Calculated properties

Ta4Ni5Ir3 [C2/m] by DFT-r2SCAN → ρ_calc 15.94 g/cm^3, nearest-neighbor distance averaged over all atoms 2.634 Å, cell parameter a 7.667 Å, cell length b 7.539 Å, cell length c 6.056 Å, β (conventional cell) 108.5 degrees
Li₂HgSiSe₂Te₂ [Fmm2] by DFT-r2SCAN → ρ_calc 4.988 g/cm^3, nearest-neighbor distance averaged over all atoms 2.465 Å, cell parameter a 8.404 Å, cell length b 8.679 Å, cell length c 11.97 Å, average Li-site bond length (4 nearest neighbors) 2.634 Å
Ga₃AlP₂N₂ [Pm] by DFT-HSE06 → ρ_calc 4.438 g/cm^3, nearest-neighbor distance averaged over all atoms 2.047 Å, cell parameter a 5.719 Å, cell length b 3.511 Å, cell length c 6.078 Å, β (conventional cell) 90.45 degrees
germanium disulfide (GeS₂) [P6₃mc] by r²SCAN+D3(BJ) → ρ_calc 3.836 g/cm^3, nearest-neighbor distance averaged over all atoms 2.402 Å, cell parameter a 3.407 Å, cell length c 11.78 Å, average Ge-site bond length (6 nearest neighbors) 2.402 Å; vs measured: GeS2 (phase not stated): density 2.94 g/cm³ (287 K)
ZrTiN₂O [C2/m] by DFT-HSE06 → ρ_calc 5.045 g/cm^3, nearest-neighbor distance averaged over all atoms 2.026 Å, cell parameter a 9.631 Å, cell length b 4.130 Å, cell length c 6.675 Å, β (conventional cell) 114.8 degrees
PbSi2Ge [Cm] by DFT-r2SCAN → ρ_calc 5.540 g/cm^3, nearest-neighbor distance averaged over all atoms 2.458 Å, cell parameter a 13.75 Å, cell length b 4.134 Å, cell length c 7.183 Å, β (conventional cell) 99.38 degrees
tin ditelluride (SnTe₂) [P2₁/c] by r²SCAN+D3(BJ) → ρ_calc 5.568 g/cm^3, nearest-neighbor distance averaged over all atoms 2.775 Å, cell parameter a 7.321 Å, cell length b 8.737 Å, cell length c 7.320 Å, β (conventional cell) 107.7 degrees
Ag7In [Fm-3m] by DFT-r2SCAN → ρ_calc 10.15 g/cm^3, nearest-neighbor distance averaged over all atoms 2.931 Å, cell parameter a 8.289 Å, average Ag-site bond length (12 nearest neighbors) 2.931 Å
Ti₃W [Cmcm] by DFT-r2SCAN → ρ_calc 8.226 g/cm^3, nearest-neighbor distance averaged over all atoms 2.707 Å, cell parameter a 6.650 Å, cell length b 8.984 Å, cell length c 4.426 Å, average Ti-site bond length (8 nearest neighbors) 2.800 Å
NiAl [Pmmn] by DFT-PBEsol → ρ_calc 5.833 g/cm^3, nearest-neighbor distance averaged over all atoms 2.441 Å, cell parameter a 2.701 Å, cell length b 3.586 Å, cell length c 5.037 Å, average Al-site bond length (6 nearest neighbors) 2.467 Å; vs measured: NiAl (B2, Pm-3m): density 5.9 g/cm³ (approximate)
CaPd₂Sb [R3̄m] by DFT-r2SCAN → ρ_calc 7.194 g/cm^3, nearest-neighbor distance averaged over all atoms 2.753 Å, cell parameter a 4.589 Å, cell length c 14.22 Å, average Ca-site bond length (14 nearest neighbors) 3.320 Å
LaTeF [P4/nmm] by DFT-r2SCAN → ρ_calc 6.684 g/cm^3, nearest-neighbor distance averaged over all atoms 2.843 Å, cell parameter a 4.324 Å, cell length c 7.586 Å, average Te-site bond length (13 nearest neighbors) 3.497 Å
W₃Co [Pm3̄n] by DFT-r2SCAN → ρ_calc 17.20 g/cm^3, nearest-neighbor distance averaged over all atoms 2.524 Å, cell parameter a 4.903 Å, average distance from W to its 14 nearest neighbors 2.849 Å
ordered AlP₀.₆As₀.₄ [R3m] by DFT-r2SCAN → ρ_calc 2.923 g/cm^3, nearest-neighbor distance averaged over all atoms 2.388 Å, cell parameter a 3.930 Å, cell length c 48.13 Å, average Al-site bond length (4 nearest neighbors) 2.407 Å
aluminum antimonide (AlSb), +0.75% (110) biaxial strain by DFT-r2SCAN → ρ_calc 4.147 g/cm^3, nearest-neighbor distance averaged over all atoms 2.680 Å, shortest Sb–X distance (X in the first shell) 2.680 Å, d_max from Sb to its first coordination shell 2.689 Å, strain component in the direction normal to (110) -0.433 %; vs measured: unstrained AlSb (F-43m): density 4.26 g/cm³ (300 K)
potassium sodium niobate (KNaNb₂O₆) [R3m] by DFT-r2SCAN → ρ_calc 4.486 g/cm^3, nearest-neighbor distance averaged over all atoms 2.040 Å, cell parameter a 5.634 Å, cell length c 13.89 Å, average distance from K to its 12 nearest neighbors 2.826 Å, average distance from Na to its 12 nearest neighbors 2.836 Å; vs measured: Na0.5K0.5NbO3 (alloy, Amm2): density 4.46 g/cm³ (ceramic, hot pressed, 98.9% dense)
NiCu₂Al₃ [Cmmm] by DFT-r2SCAN → ρ_calc 5.930 g/cm^3, nearest-neighbor distance averaged over all atoms 2.504 Å, cell parameter a 4.113 Å, cell length b 12.34 Å, cell length c 2.942 Å, average Ni-site bond length (12 nearest neighbors) 2.646 Å
BaPdBi2 [Cmcm] by DFT-PBEsol → ρ_calc 9.147 g/cm^3, nearest-neighbor distance averaged over all atoms 2.957 Å, cell parameter a 4.978 Å, cell length b 19.02 Å, cell length c 5.074 Å, avg. 1NN shell distance (Bi site) 2.852 Å
Li3CuCl4 [I-42m] by DFT-PBEsol → ρ_calc 2.389 g/cm^3, nearest-neighbor distance averaged over all atoms 2.318 Å, cell parameter a 5.399 Å, cell length c 10.78 Å, average Li-site bond length (4 nearest neighbors) 2.350 Å
ordered Zr₀.₅Ti₀.₅S₂ [Imma] by DFT-r2SCAN → ρ_calc 3.396 g/cm^3, nearest-neighbor distance averaged over all atoms 2.465 Å, cell parameter a 7.004 Å, cell length b 7.365 Å, cell length c 10.14 Å, average distance from Ti to its 6 nearest neighbors 2.446 Å
Rb₂K₂CdBi₂ [R3̄m] by DFT-r2SCAN → ρ_calc 3.743 g/cm^3, nearest-neighbor distance averaged over all atoms 3.285 Å, cell parameter a 6.308 Å, cell length c 30.11 Å, avg. 1NN shell distance (Bi site) 2.743 Å
KHCl₂ [I4/mcm] by DFT-r2SCAN → ρ_calc 1.965 g/cm^3, nearest-neighbor distance averaged over all atoms 1.981 Å, cell parameter a 6.919 Å, cell length c 7.838 Å, avg. 1NN shell distance (Cl site) 1.556 Å
Pb₄ZnSe₂Te₃ [R3m] by DFT-HSE06 → ρ_calc 7.644 g/cm^3, nearest-neighbor distance averaged over all atoms 2.955 Å, cell parameter a 4.391 Å, average Zn-site bond length (6 nearest neighbors) 2.970 Å
magnesium sulfate (MgSO₄) [I4̄] by DFT-PBEsol → ρ_calc 1.927 g/cm^3, nearest-neighbor distance averaged over all atoms 1.557 Å, cell parameter a 5.216 Å, cell length c 7.624 Å, average Mg-site bond length (4 nearest neighbors) 1.939 Å; vs measured: MgSO4 (orthorhombic): density 2.93 g/cm³
RbKPb₂Sb₂ [P4mm] by DFT-r2SCAN → ρ_calc 5.386 g/cm^3, nearest-neighbor distance averaged over all atoms 3.380 Å, cell parameter a 5.393 Å, average Pb-site bond length (4 nearest neighbors) 3.233 Å
NaKF2 [R-3m] by DFT-HSE06 → ρ_calc 2.637 g/cm^3, nearest-neighbor distance averaged over all atoms 2.458 Å, cell parameter a 3.525 Å, cell length c 17.57 Å, average Na-site bond length (6 nearest neighbors) 2.404 Å
RuSF [P3m1] by r²SCAN+rVV10 → ρ_calc 5.546 g/cm^3, nearest-neighbor distance averaged over all atoms 2.233 Å, cell parameter a 3.391 Å, cell length c 4.573 Å, average Ru-site bond length (6 nearest neighbors) 2.247 Å
CoPdSi4 [R-3m] by DFT-r2SCAN → ρ_calc 5.476 g/cm^3, nearest-neighbor distance averaged over all atoms 2.317 Å, cell parameter a 3.864 Å, cell length c 19.54 Å, average Pd-site bond length (8 nearest neighbors) 2.469 Å
LaWN₂ [P4/mmm] by DFT-r2SCAN → ρ_calc 10.11 g/cm^3, nearest-neighbor distance averaged over all atoms 2.185 Å, cell parameter a 4.039 Å, cell length c 3.531 Å, average W-site bond length (4 nearest neighbors) 2.019 Å
Zr2S2SeTe [Cm] by r²SCAN+D3(BJ) → ρ_calc 4.940 g/cm^3, nearest-neighbor distance averaged over all atoms 2.641 Å, average distance from Zr to its 6 nearest neighbors 2.698 Å
In₄NAs₃ [Pmm2] by DFT-r2SCAN → ρ_calc 5.881 g/cm^3, nearest-neighbor distance averaged over all atoms 2.411 Å, cell parameter a 4.113 Å, cell length b 8.327 Å, cell length c 5.755 Å, avg. 1NN shell distance (In site) 2.429 Å
Rh₅Pb [P2/m] by DFT-r2SCAN → ρ_calc 13.22 g/cm^3, nearest-neighbor distance averaged over all atoms 2.691 Å, average distance from Pb to its 12 nearest neighbors 2.814 Å